First-principles data

r2SCAN run on MnAu5Cu2 in Pbam finished: density of states within about 0.4 eV of the Fermi level = 0.301 states/eV per atom, spin polarisation near the Fermi level = -12.48 %, largest spin moment on one atom = 4.297 μB
PBEsol run on UCo3 in C2/m finished: density of states within about 0.4 eV of the Fermi level = 1.606 states/eV per atom
PBEsol run on SrCaIr2Si2 in P4mm finished: density of states within about 0.4 eV of the Fermi level = 0.487 states/eV per atom
PBEsol run on SnZr2STe4Se in Cm finished: density of states within about 0.4 eV of the Fermi level = 0.461 states/eV per atom, shear modulus (Hill average) = 12.02 GPa, Young's modulus (Hill average) = 31.17 GPa, highest zone-centre vibration of the computed cell = 290.1 cm⁻¹, Poisson's ratio (Hill average) = 0.297, longitudinal speed of sound in a polycrystal = 2.615 km/s
HSE06 run on Cu3Pd5Sn3 in Cm finished: density of states within about 0.4 eV of the Fermi level = 0.277 states/eV per atom
r2SCAN run on Ga6AlAsSb6 in R3m, neutral Al antisite on the Sb site (site 5 of 6), 42-atom cell finished: density of states within about 0.4 eV of the Fermi level = 0.169 states/eV per atom
r2SCAN run on Co5Ni2Al7 in C2/m finished: density of states within about 0.4 eV of the Fermi level = 0.333 states/eV per atom, spin polarisation near the Fermi level = 36.26 %, largest spin moment on one atom = 0.804 μB
r2SCAN run on ZrTi3NbN5 in R3m, neutral Zr-on-Ti antisite (site 1 of 3), 40-atom cell finished: density of states within about 0.4 eV of the Fermi level = 0.379 states/eV per atom
MS-B86bl run on Nb3Ir in Pm-3n finished: density of states within about 0.4 eV of the Fermi level = 0.734 states/eV per atom
HISS run on Hf5Si3 in P63/mcm, Co-for-Si substitution, 1 in 12 finished: density of states within about 0.4 eV of the Fermi level = 0.423 states/eV per atom
r2SCAN run on Ti4Pd4Zn in I4/mmm, neutral Zn antisite on the Ti site, 27-atom cell finished: density of states within about 0.4 eV of the Fermi level = 0.839 states/eV per atom
SG4 run on ZrNbMoN3 in P-3m1, neutral H interstitial defect, 48-atom cell finished: density of states within about 0.4 eV of the Fermi level = 0.382 states/eV per atom
PBEsol run on In3La2YGa3 in Amm2 finished: density of states within about 0.4 eV of the Fermi level = 0.579 states/eV per atom, energy of mixing from InYGa and InLaGa in the P-62m structure = 2.883 meV/atom
MS-PBEl run on ZrPdNiSn in F-43m, neutral Zr vacancy, 32-atom cell finished: density of states within about 0.4 eV of the Fermi level = 0.528 states/eV per atom
r2SCAN-L run on Sr2HfAlO6 in Fm-3m, neutral vacancy on the Al sublattice, 40-atom cell finished: density of states within about 0.4 eV of the Fermi level = 0.643 states/eV per atom
r2SCAN+D3(BJ) run on TaPt in Pmma finished: density of states within about 0.4 eV of the Fermi level = 0.710 states/eV per atom
HSE12s run on Nb2Mn3Ge in R-3m finished: density of states within about 0.4 eV of the Fermi level = 0.565 states/eV per atom, spin polarisation near the Fermi level = 1.29 %, largest spin moment on one atom = 4.281 μB
LDA run on Pd2Au3In8 in Cmmm finished: density of states within about 0.4 eV of the Fermi level = 0.367 states/eV per atom
PBEsol run on NbMoN in P3m1, neutral Nb self-interstitial, 27-atom cell finished: density of states within about 0.4 eV of the Fermi level = 0.515 states/eV per atom
r2SCAN run on Ca5Ag2Al in Fmmm, Sn-for-Al substitution, 1 in 4 finished: density of states within about 0.4 eV of the Fermi level = 0.637 states/eV per atom
mBEEF run on NiTe in R3m, P-for-Te substitution, 1 in 15 finished: density of states within about 0.4 eV of the Fermi level = 0.499 states/eV per atom
PBEsol run on Ca2Pt7ZnP3 in I-4m2, neutral vacancy on the P sublattice (4-fold site), 26-atom cell finished: density of states within about 0.4 eV of the Fermi level = 0.347 states/eV per atom
BEEF-vdW run on ZrVRh6 in P4/mmm, Mo-for-vanadium substitution, 1 in 4 finished: density of states within about 0.4 eV of the Fermi level = 0.764 states/eV per atom
PBEsol run on Ca2FeIr4Ge3 in P-4m2, neutral Ca self-interstitial, 30-atom cell (remark: not the ground state) finished: density of states within about 0.4 eV of the Fermi level = 0.516 states/eV per atom, spin polarisation near the Fermi level = -19.02 %, net spin moment of the cell = 7.945 μB, largest spin moment on one atom = 2.575 μB
r2SCAN run on SrRuGe3 in I4mm finished: density of states within about 0.4 eV of the Fermi level = 0.520 states/eV per atom
r2SCAN+rVV10 run on Ni3Sb in Pm-3n, neutral vacancy on the Sb sublattice, 32-atom cell (remark: doubtful: the average over energy may be far from the value at the Fermi level itself, and can even change the other way) finished: density of states within about 0.4 eV of the Fermi level = 1.305 states/eV per atom
HISS run on L12 UAl3, neutral H interstitial defect, 32-atom cell finished: density of states within about 0.4 eV of the Fermi level = 0.283 states/eV per atom, net spin moment of the cell = 0.000 μB, largest spin moment on one atom = 2.458 μB
MS-PBEl run on Ti3SiN2 in P63/mmc, Sn-for-Si substitution, 1 in 8 finished: density of states within about 0.4 eV of the Fermi level = 0.390 states/eV per atom
PBEsol run on Ta2WN3 in P-6m2, neutral vacancy on the W sublattice, 24-atom cell finished: density of states within about 0.4 eV of the Fermi level = 0.282 states/eV per atom
r2SCAN+D3(BJ) run on HfNiBi in Pmma (remark: doubtful: the average over energy may be far from the value at the Fermi level itself, and can even change the other way) finished: density of states within about 0.4 eV of the Fermi level = 0.549 states/eV per atom
r2SCAN run on PbO2 in Pnma (remark: doubtful: the average over energy may be far from the value at the Fermi level itself, and can even change the other way) finished: density of states within about 0.4 eV of the Fermi level = 0.540 states/eV per atom
r2SCAN run on Cs4PtO4 in I4/m, F-for-O substitution, 1 in 16 finished: density of states within about 0.4 eV of the Fermi level = 0.690 states/eV per atom